Simulation summary

1. Rb3PaU2S6 (C2/m): r2SCAN+rVV10 ħω_p 1.04 eV, rms band velocity at the Fermi level 1.52 ×10⁵ m/s, figure of merit ρ0λ 81.7 ×10⁻¹⁶ Ω m², minimum plasma frequency 0.13 eV, largest principal value of ωp 1.27 eV, ρ0λ along the best axis 54.9 ×10⁻¹⁶ Ω m²
2. Rb2SrNpTe4 (#10): r2SCAN+rVV10 VBM-referenced center of mass of the occupied Te 5s partial DOS -9.81 eV, Te 5p orbital occupancy per atom 4.9, VBM-referenced center of mass of the occupied Te 5p partial DOS -1.39 eV